Simulation summary

bare In0.5Ga0.5As(110), surface Ga atom (bonded to 3 As, and to S of the adsorbate; 0.6 Å below the adsorbate-free surface's top heavy atom) beside intact adsorbed EtSH, coverage 0.69 per nm²
functional: r2SCAN on r2SCAN+rVV10 geometries
remark: the alloy is an ordered stand-in
Bader atomic charge q(Ga) in the electronic ground state: 0.74 e
Q_Bader of Ga (final state, incl. core-hole charge): 0.67 e